Simulation summary

Calculations on gaseous SnH3(SMe) (name: trihydrido(methanethiolato)tin) with G0W0@ωB97X-D3(BJ)//ωB97X-D3(BJ) yield an EB of occupied level 1 (numbered from the HOMO, degenerate levels grouped) of 9.1 eV.